First-principles data

We ran r²SCAN+rVV10 with HSE06 band edges on Fm-3m KCl (110) grown on Ia-3 Y2O3 (110) and found that its valence-band edge of KCl above that of Y2O3 is -1.50 eV and its conduction-band edge of KCl above that of Y2O3 is -0.589 eV. We ran r²SCAN+rVV10 on F-43m GaSb(110) on Fm-3m LiI(100), fit 2 and found that its interface separation energy is 0.275 J/m2, its smallest cross-interface atomic separation is 2.89 Å and its interface dipole barrier is 0.705 eV.